Calculated properties

hybrid DFT (HSE06) gives Ir on the Si site (IrSi) in alpha-quartz SiO₂ [P3₂21] (net spin 1 μB at charge +2 and 0 μB at charge +1) (remark: such energies were too low in their lab check) a vertical emission energy if radiative (electron capture at charge +2) of 6.51 eV and a vertical photoionization energy (hole release from charge +2) of 1.31 eV. hybrid DFT (HSE06) predicts that interstitial Hf in diamond cubic Si [Fd-3m] (net spin 2 μB at charge +2 and 3 μB at charge +1) (remark: the spin is unsure; such energies were too low in their lab check) has a vertical emission energy if radiative (electron capture at charge +2) of 0.72 eV, a vertical photoionization energy (electron release from charge +1) of 0.88 eV, a vertical emission energy if radiative (hole capture at charge +1) of 0.26 eV and a vertical photoionization energy (hole release from charge +2) of 0.42 eV. HISS predicts that Mo on the Si site (MoSi) in 4H-SiC [P6₃mc] (on the quasi-cubic site of Si, net spin 1 μB at charge +1 and 2 μB at charge 0) (remark: such values missed their lab check) has a vertical emission energy if radiative (electron capture at charge +1) of 2.01 eV, a vertical photoionization energy (electron release from charge 0) of 2.75 eV, a vertical emission energy if radiative (hole capture at charge 0) of 0.93 eV and a vertical photoionization energy (hole release from charge +1) of 1.67 eV. HISS gives Rh on Ga's site in InGaZnO4 [P2/m] (with its cations ordered, net spin 0 μB at charge +2 and 1 μB at charge +1) (remark: such values missed their lab check) a vertical emission energy if radiative (electron capture at charge +2) of 1.82 eV and a vertical photoionization energy (hole release from charge +2) of 2.22 eV.